Calculated properties

DFT-r2SCAN run on Hf3Zr2Ga3 (space group P63/mcm) finished: resistivity times mean free path along worst axis = 34.2 ×10⁻¹⁶ Ω m², spin polarisation of current = -9 %
DFT-r2SCAN run on tetragonal Tb2Ni2Sn (space group P4/mbm, no. 127) finished: permittivity at 633 nm (ε1) = -3.1, permittivity at 633 nm (ε2) = 19
DFT-r2SCAN run on Ni5CuGe2 (space group Pbam) finished: mean Bader charge (Ni) = -0.08 e, mean Bader charge (Cu) = 0.04 e, mean Bader charge (Ge) = 0.18 e
DFT-r2SCAN run on triclinic Zn6Ga2Al (space group P-1, no. 2) finished: states at the Fermi level per eV per atom of its element (Zn 3d) = 0.009, states at the Fermi level per eV per atom of its element (Ga 4s) = 0.089, states at the Fermi level per eV per atom of its element (Ga 4p) = 0.28, states at the Fermi level per eV per atom of its element (Al 3p) = 0.28